CdNi(CN)₄ (space group Immm) | r2SCAN | ΔHf 0.24 eV atom⁻¹